DFT results

## W(001)/Hf₀.₅Zr₀.₅O₂/W(001) heterostructure with Hf₀.₅Zr₀.₅O₂ in the orthorhombic phase, W atom (bonded to 1 H at 1.85 Å and 10 W at 2.74 to 3.23 Å; bonded to the added H; 3.1 Å into the electrode from the electrode's outer plane that the polarization points away from) at interstitial H (3.0 Å into the electrode from the electrode's outer plane that the polarization points towards) in a stack
r2SCAN results
remark: one small model of the interface
ground-state net Bader charge on the tungsten atom: 0.11 e

## bare Co(0001), Cl atom (in Cl3OW; bonded to W) of reacted WOCl4 (split into Cl3OW (on Co) and Cl (on Co)), coverage 1.19 per nm²
r2SCAN ΔSCF on r2SCAN+rVV10 geometries results
remark: not checked against measurements; other products may be lower
ΔBE(Cl 2p3/2) vs. Cl bonded to W in WOCl₄(g) (adsorbate-free surface work function Φ added): -2.82 eV
Cl 2p3/2 BE shift, initial-state part (adsorbate-free surface WF added, reference: Cl bonded to W in gas-phase WOCl₄): -0.76 eV
Cl 2p3/2 BE shift due to final-state effects, referenced to Cl bound to W in WOCl₄ vapor (WF of the adsorbate-free surface added to the BE): -2.06 eV